Simulation summary

At the DFT (LDA) level, intermetallic LaPdGa3 (I-4m2, no. 119) shows a near-Fermi-level density of states (DOS, window half-width ≈ 0.2 eV) of 0.412 states/eV per atom. At the PBE+D3(BJ) level, SnMoS2Se2 (P3m1, no. 156) shows a near-Fermi-level density of states (DOS, window half-width ≈ 0.2 eV) of 0.257 states/eV per atom. At the DFT-PBEsol level, CoRuGeSi (P4mm, no. 99) (-1% biaxial strain in the (110) plane) shows a near-Fermi-level density of states (DOS, window half-width ≈ 0.2 eV) of 0.712 states/eV per atom, an average v_F of 2.381 10⁵ m/s, an elastic strain energy of 3.667 meV/atom and a mean in-plane stress (negative in compression) of -4.591 GPa. According to DFT-PBEsol, intermetallic SmY (P6_3/mmc, no. 194) (remark: not the ground state) has a near-Fermi-level density of states (DOS, window half-width ≈ 0.2 eV) of 4.386 states/eV per atom, an average v_F of 0.690 10⁵ m/s, a degree of spin polarisation around E_F of 65.45 %, a G_Hill of 18.37 GPa, a Hill Young's modulus E_H of 45.37 GPa and an elastic stiffness c11 of 55.14 GPa. At the rev-vdW-DF2 level, Al2Ga3N3Sb2 (R3m, no. 160) (remark: doubtful) shows a near-Fermi-level density of states (DOS, window half-width ≈ 0.2 eV) of 0.205 states/eV per atom. At the DFT (LDA) level, TiSi (titanium monosilicide) (Cmmm, no. 65) (+2% uniaxial strain along [100]) shows a near-Fermi-level density of states (DOS, window half-width ≈ 0.2 eV) of 0.512 states/eV per atom and an axial stress under uniaxial loading (tensile positive) of 2.410 GPa. According to RPBE, intermetallic TaNb5 (P2/m, no. 10) has a near-Fermi-level density of states (DOS, window half-width ≈ 0.2 eV) of 1.398 states/eV per atom. According to rSCAN, intermetallic Mn3Co3Sn2 (P-4m2, no. 115) (-2.4% biaxial strain in the (001) plane, other dimensions held) has a near-Fermi-level density of states (DOS, window half-width ≈ 0.2 eV) of 0.596 states/eV per atom, a degree of spin polarisation around E_F of -17.56 % and a maximum site-projected spin moment of 3.325 μB. At the DFT-r2SCAN level, LiAu2H6 (lithium gold hydride) (P321, no. 150) shows a near-Fermi-level density of states (DOS, window half-width ≈ 0.2 eV) of 0.106 states/eV per atom. At the DFT-PBE level, Hg2AuBi (F-43m) (at 6 GPa) shows a near-Fermi-level density of states (DOS, window half-width ≈ 0.2 eV) of 0.475 states/eV per atom and an average v_F of 8.225 10⁵ m/s. At the DFT (LDA) level, CrVO2S2 (Cmmm, no. 65) shows a near-Fermi-level density of states (DOS, window half-width ≈ 0.2 eV) of 0.477 states/eV per atom, a degree of spin polarisation around E_F of 50.02 % and a maximum site-projected spin moment of 2.390 μB. At the DFT-PBE level, intermetallic PdNi (P4/nmm, no. 129) (remark: doubtful) shows a near-Fermi-level density of states (DOS, window half-width ≈ 0.2 eV) of 1.335 states/eV per atom. At the DFT-PBEsol level, cubic Laves phase SrIr2 shows a near-Fermi-level density of states (DOS, window half-width ≈ 0.2 eV) of 1.020 states/eV per atom. At the PBE+D4 level, Cu2NBr (P-4m2, no. 115) shows a near-Fermi-level density of states (DOS, window half-width ≈ 0.2 eV) of 0.527 states/eV per atom and an average v_F of 4.309 10⁵ m/s. At the DFT-PBEsol level, Cu2AuIn (F-43m) (at 8 GPa) shows a near-Fermi-level density of states (DOS, window half-width ≈ 0.2 eV) of 0.254 states/eV per atom and an average v_F of 13.07 10⁵ m/s. According to DFT (LDA), Pb5C3Ge2 (I-4m2, no. 119) (at 3 GPa) has a near-Fermi-level density of states (DOS, window half-width ≈ 0.2 eV) of 0.299 states/eV per atom. At the DFT-PBE level, Pt3PdGeSi3 (Pm, no. 6) (+2% uniaxial strain along [100]) shows a near-Fermi-level density of states (DOS, window half-width ≈ 0.2 eV) of 0.238 states/eV per atom. At the LDA (VWN) level, Ti2ZrMoSi4 (titanium zirconium molybdenum silicide) (C2/m, no. 12) shows a near-Fermi-level density of states (DOS, window half-width ≈ 0.2 eV) of 0.569 states/eV per atom. At the vdW-DF2 level, Zr2Nb3C2N3 (R3m, no. 160) (at 3 GPa) shows a near-Fermi-level density of states (DOS, window half-width ≈ 0.2 eV) of 0.375 states/eV per atom. According to DFT-r2SCAN, rhombohedral Cr2Se3 (R-3) (remark: doubtful) has a near-Fermi-level density of states (DOS, window half-width ≈ 0.2 eV) of 0.068 states/eV per atom and a degree of spin polarisation around E_F of 95.07 %. At the PBE+D3 level, fcc antimony shows a near-Fermi-level density of states (DOS, window half-width ≈ 0.2 eV) of 0.703 states/eV per atom and an average v_F of 13.79 10⁵ m/s. At the TPSS level, 2H-vanadium diselenide shows a near-Fermi-level density of states (DOS, window half-width ≈ 0.2 eV) of 0.314 states/eV per atom, a degree of spin polarisation around E_F of -35.17 % and a maximum site-projected spin moment of 0.873 μB. At the WC level, intermetallic NaSn2 (I4/mmm, no. 139) (on the lattice of NaIn2) shows a near-Fermi-level density of states (DOS, window half-width ≈ 0.2 eV) of 0.501 states/eV per atom and an average v_F of 9.002 10⁵ m/s. At the DFT-PBE level, BiTe (bismuth monotelluride) (R-3m, no. 166) (+1% biaxial strain in the (0001) plane) shows a near-Fermi-level density of states (DOS, window half-width ≈ 0.2 eV) of 0.657 states/eV per atom, an elastic strain energy of 1.474 meV/atom and a mean in-plane stress (negative in compression) of 0.691 GPa. At the DFT-PBEsol level, intermetallic Ru3Pt (Immm, no. 71) shows a near-Fermi-level density of states (DOS, window half-width ≈ 0.2 eV) of 1.416 states/eV per atom and an average v_F of 3.283 10⁵ m/s. At the DFT-PBE level, MnP-type platinum silicide (-0.8% uniaxial strain along [001]) shows a near-Fermi-level density of states (DOS, window half-width ≈ 0.2 eV) of 0.238 states/eV per atom, an elastic strain energy of 0.566 meV/atom and an axial stress under uniaxial loading (tensile positive) of -1.459 GPa. According to PBEsol+D3(BJ), intermetallic InCuSn (I4/mmm, no. 139) has a near-Fermi-level density of states (DOS, window half-width ≈ 0.2 eV) of 0.322 states/eV per atom. According to DFT-PBEsol, Co2ZrSi2 (cobalt zirconium silicide) (I4/mmm, no. 139) (-2% biaxial strain in the (001) plane) has a near-Fermi-level density of states (DOS, window half-width ≈ 0.2 eV) of 0.455 states/eV per atom, an elastic strain energy of 13.30 meV/atom and a mean in-plane stress (negative in compression) of -8.114 GPa. According to DFT-PBE, intermetallic Os2Al3 (I4/mmm, no. 139) has a near-Fermi-level density of states (DOS, window half-width ≈ 0.2 eV) of 0.400 states/eV per atom, an isotropically averaged Drude plasma energy of 4.275 eV, a ħω_p,ab of 4.948 eV, a bare c-axis plasma frequency ω_p,c of 2.424 eV, an orientation-averaged ρλ product of 15.71 10⁻¹⁶ Ω m² and a ρ_0λ within the basal plane of 12.04 10⁻¹⁶ Ω m². At the AM05 level, intermetallic FeCoNi2 (R-3m, no. 166) shows a near-Fermi-level density of states (DOS, window half-width ≈ 0.2 eV) of 1.055 states/eV per atom, an average v_F of 3.020 10⁵ m/s, a degree of spin polarisation around E_F of -64.26 % and a maximum site-projected spin moment of 2.370 μB. At the DFT-r2SCAN level, ordered Sn0.125Si0.375Ge0.5 (Cm, no. 8) (+1.5% biaxial strain in the (100) plane, other dimensions held) shows a near-Fermi-level density of states (DOS, window half-width ≈ 0.2 eV) of 0.018 states/eV per atom, an elastic strain energy of 5.922 meV/atom and a mean in-plane stress (negative in compression) of 2.664 GPa. According to DFT-PBEsol, RuCoPdNi (Pmmm) (-3% biaxial strain in the (001) plane) has a near-Fermi-level density of states (DOS, window half-width ≈ 0.2 eV) of 1.461 states/eV per atom, a degree of spin polarisation around E_F of -6.71 % and a maximum site-projected spin moment of 1.757 μB.